With optB88-vdW//rev-vdW-DF2, we obtain for adsorbed H atom on I-precovered Ir(111), I precoverage 3.9 × 10¹⁴ cm⁻² (1.03 nm² cell) (remark: the same calculation in rev-vdW-DF2 missed its lab check on clean surfaces) a formation energy w.r.t. H2 gas of -0.41 eV and a change in adsorbate binding energy from the clean surface (positive = weakened, negative = strengthened) of 0.06 eV.
Calculations on NbF adsorbed on Si-terminated NbSi2(10-12) with RPBE//rev-vdW-DF2 (remark: the same calculation in rev-vdW-DF2 missed its lab check) yield a formation energy referenced to solid Nb and gas-phase HF and H2 of -1.88 eV.